Br-modified Al(110) (6.7 Br nm⁻² added to the bare surface), recoil ejection of Al from the surface, kick along the outward normal to the Al atom, which has 7 Al-Al and 2 Al-Br bonds to the surface and lies 2.24 Å below the highest atom, 0.90 nm² cell at 0 K, one trajectory after a recoil of 9.541 eV, the departing fragment being the kicked atoms with any ligands that hung on them, less any that have broken away by r²SCAN molecular dynamics → retarding force on the leaving fragment at 239.16 fs -1.01 eV/Å, retarding force on the leaving fragment at 256.16 fs -0.77 eV/Å
amorphous InGaZnO4 bearing OH, reconstructed and then loaded with 0.9 HF per square nanometre, recoil ejection of GaF from the surface, GaF given 13.96 eV along the outward surface normal as one unit, bound by 4 Ga-O bonds, Ga 1.70 Å beneath the top atom, 1.16 nm² cell, T = 0 K, one MD run, leaving fragment counted as the kicked atoms and any ligands that stayed on them, without those that detached by r²SCAN molecular dynamics (remark: a learned potential made the glass) → retarding force on the leaving fragment at 10.3 fs 3.50 eV/Å, retarding force on the leaving fragment at 19.3 fs 4.26 eV/Å, retarding force on the leaving fragment at 31.3 fs 5.02 eV/Å, retarding force on the leaving fragment at 43.3 fs 5.16 eV/Å, retarding force on the leaving fragment at 58.3 fs 1.48 eV/Å, retarding force on the leaving fragment at 76.3 fs 2.75 eV/Å
reconstructed a-SiO2 surface with OH, recoil ejection of Si from the surface, kick along the outward normal to the Si atom and not to its ligands, which has 4 Si-O bonds to the surface or its ligands and lies 2.57 Å below the highest atom, 1.45 nm² cell at 0 K, one trajectory after a recoil of 29.8 eV, the departing fragment being the kicked atoms with any ligands that hung on them, less any that have broken away by r²SCAN molecular dynamics (remark: a learned potential made the glass) → retarding force on the leaving fragment at 5.92 fs 6.32 eV/Å, retarding force on the leaving fragment at 12.6 fs 5.90 eV/Å, retarding force on the leaving fragment at 19.4 fs 4.26 eV/Å, retarding force on the leaving fragment at 27.54 fs 3.83 eV/Å, retarding force on the leaving fragment at 35.98 fs 2.63 eV/Å, retarding force on the leaving fragment at 45.77 fs 1.93 eV/Å
F-covered AlN(0001), θ = 0.75 per top Al atom, recoil ejection of AlF from the surface, 13.12 eV recoil along the outward surface normal applied to AlF as a unit, bridging ligands included, 3 Al-N, 1 Al-F and 1 F-Al surface bonds, Al 1.69 Å beneath the topmost atom, 1.00 nm² supercell, T = 0 K, single MD trajectory, fragment taken as the kicked atoms with any ligands carried along, less any that detached by r²SCAN molecular dynamics → retarding force on the leaving fragment at 114.04 fs 0.91 eV/Å, retarding force on the leaving fragment at 145.39 fs -1.78 eV/Å